Calculated properties

Within r2SCAN with spin–orbit coupling, n-type conduction in L21 AlNbFe₂ (remark: The undoped crystal's own electrons and holes change the coefficient by 10 μV/K or more up to 10¹⁹ per cm³ at 600 K and up to 10²⁰ at 900 K, and the second set's often at heavier doping and lower temperature too. Those values, of which some even have their sign reversed, hang on the gap, and on giving electrons and holes the same relaxation time) is found to have a Seebeck coefficient at 300 K (doping 1e+18 per cm³) of -508 μV/K, a Seebeck coefficient at 300 K (doping 1e+19 per cm³) of -324 μV/K, a Seebeck coefficient at 300 K (doping 1e+20 per cm³) of -208 μV/K and a Seebeck coefficient at 300 K (doping 1e+21 per cm³) of -135 μV/K.
Within HSE06 with spin–orbit coupling, electrons in Bi2Ti2O7 (C2/m) is found to have a Seebeck coefficient at 300 K (doping 1e+18 per cm³) of -475 μV/K, a Seebeck coefficient at 300 K (doping 1e+19 per cm³) of -280 μV/K, a Seebeck coefficient at 300 K (doping 1e+20 per cm³) of -113 μV/K and a Seebeck coefficient at 300 K (doping 1e+21 per cm³) of -46 μV/K.